DFT results

PBEsol on HSE06 geometries gives the cobalt interstitial (Coᵢ) in alpha-alumina (No. 167) (charge 0, spin 1/2, about C1 symmetry, nucleus: Co with 4 O at 1.91 to 2.24 Å and 1 Al at 2.07 Å, part of the defect and with the most spin) (remark: transition-metal guests' couplings missed their lab check; this charge is never the stable one; the orbital term is left out, and may be large) a one-third of the trace of the ⁵⁹Co hyperfine tensor of -300 MHz and an axial part (A∥ − A_iso)/2 of the ⁵⁹Co hyperfine coupling of -173 MHz.